Simulation summary

r2SCAN run on hexagonal BaCa2Ag6 in #191 finished: nearest neighbours (Ag–Ag) = 2.68 Å, nearest neighbours (Ca–Ag) = 3.35 Å, nearest neighbours (Ba–Ag) = 3.40 Å